Computed values

Within r2SCAN+rVV10, magnesium- and zirconium-codoped wurtzite AlN, with 8.33% and 8.33% of cation sites occupied, respectively (single-domain (0001) epitaxial film, +1% biaxial strain, alloy modeled by one Al40Mg4Zr4N48 SQS) is found to have a frozen-ion piezoelectric constant e33 of -0.40 C m⁻², an internal-relaxation part of the piezoelectric stress coefficient e33 of 2.56 C m⁻² and a C33 at fixed internal atomic coordinates of 410 GPa. Within r2SCAN+rVV10, calcium- and silicon-codoped wurtzite GaN, with 8.33% and 8.33% of cation sites occupied, respectively (zero external stress, random alloy modelled by one Ga40Ca4Si4N48 SQS, no domain walls) is found to have a frozen-ion piezoelectric constant e33 of -0.82 C m⁻², an internal-relaxation part of the piezoelectric stress coefficient e33 of 1.62 C m⁻² and a C33 at fixed internal atomic coordinates of 436 GPa. Within r2SCAN+rVV10, gadolinium-doped wurtzite Ga0.75Sc0.25N (2.08% of cation sites) (zero external stress, random alloy modelled by one Ga35Sc12GdN48 SQS, no domain walls) is found to have a frozen-ion piezoelectric constant e33 of -0.88 C m⁻², an internal-relaxation part of the piezoelectric stress coefficient e33 of 2.46 C m⁻² and a C33 at fixed internal atomic coordinates of 375 GPa. gadolinium-doped wurtzite Al0.83Sc0.17N (2.08% of cation sites) (zero external stress, random alloy modelled by one Al39Sc8GdN48 SQS, no domain walls) was studied in r2SCAN+rVV10, where its frozen-ion piezoelectric constant e33 equals -0.50 C m⁻², its internal-relaxation part of the piezoelectric stress coefficient e33 equals 2.43 C m⁻² and its C33 at fixed internal atomic coordinates equals 406 GPa. wurtzite AlN with Y on 33.3% of the cation sites ((0001) film at +2% biaxial strain, one quasi-random Al32Y16N48 cell, single domain) was studied in r2SCAN+rVV10, where its frozen-ion piezoelectric constant e33 equals -0.40 C m⁻², its internal-relaxation part of the piezoelectric stress coefficient e33 equals 2.77 C m⁻² and its C33 at fixed internal atomic coordinates equals 338 GPa. calcium- and titanium-codoped wurtzite AlN, with 16.7% and 16.7% of cation sites occupied, respectively (zero external stress, random alloy modelled by one Al32Ca8Ti8N48 SQS, no domain walls) was studied in r2SCAN+rVV10, where its frozen-ion piezoelectric constant e33 equals -0.59 C m⁻², its internal-relaxation part of the piezoelectric stress coefficient e33 equals 2.08 C m⁻² and its C33 at fixed internal atomic coordinates equals 376 GPa. scandium-doped wurtzite GaN (41.7% of cation sites) (single-domain (0001) epitaxial film, -3% biaxial strain, alloy modeled by one Ga28Sc20N48 SQS) was studied in r2SCAN+rVV10, where its frozen-ion piezoelectric constant e33 equals -1.05 C m⁻², its internal-relaxation part of the piezoelectric stress coefficient e33 equals 1.97 C m⁻² and its C33 at fixed internal atomic coordinates equals 375 GPa. Within r2SCAN+rVV10, Gd,Si-codoped polar orthorhombic (Pca2_1) ZrO2 with Gd on 6.25% and Si on 3.12% of the cation sites and compensating vacancies on 1.56% of the O sites (cell and ions relaxed to zero stress, single Zr29Gd2SiO63 SQS cell, single-domain state, 1 along the long axis, 3 along P measured from the fluorite phase) (remark: functionals disagree widely) is found to have a frozen-ion piezoelectric constant e33 of 0.59 C m⁻² and an internal-relaxation part of the piezoelectric stress coefficient e33 of -1.38 C m⁻². Within r2SCAN+rVV10, polar orthorhombic (Pca21) ZrO2 with Te on 12.5% of the cation sites (stress-free, one quasi-random Zr28Te4O64 cell, single domain, axis 1 the long one and 3 along the polarization as counted from fluorite) is found to have a frozen-ion piezoelectric constant e33 of 0.64 C m⁻², an internal-relaxation part of the piezoelectric stress coefficient e33 of -1.50 C m⁻² and a C33 at fixed internal atomic coordinates of 400 GPa. Within r2SCAN+rVV10, calcium-doped wurtzite ZnO (8.33% of cation sites) (single-domain (0001) epitaxial film, -2% biaxial strain, alloy modeled by one Zn44Ca4O48 SQS) is found to have a frozen-ion piezoelectric constant e33 of -0.69 C m⁻², an internal-relaxation part of the piezoelectric stress coefficient e33 of 1.86 C m⁻² and a C33 at fixed internal atomic coordinates of 321 GPa. polar o-HfO2 co-doped on the cation sublattice with Al (6.25%) and Ta (6.25%) ((001)-oriented film, ε = 0% (biaxial), one Hf28Al2Ta2O64 special quasirandom structure, monodomain, x1 along the long cell axis, x3 along P referenced to fluorite) was studied in r2SCAN+rVV10, where its frozen-ion piezoelectric constant e33 equals 0.58 C m⁻², its internal-relaxation part of the piezoelectric stress coefficient e33 equals -2.11 C m⁻² and its C33 at fixed internal atomic coordinates equals 464 GPa. boron- and lutetium-codoped wurtzite AlN, with 16.7% and 16.7% of cation sites occupied, respectively (zero external stress, random alloy modelled by one Al32B8Lu8N48 SQS, no domain walls) was studied in r2SCAN+rVV10, where its frozen-ion piezoelectric constant e33 equals -0.49 C m⁻², its internal-relaxation part of the piezoelectric stress coefficient e33 equals 2.11 C m⁻² and its C33 at fixed internal atomic coordinates equals 438 GPa.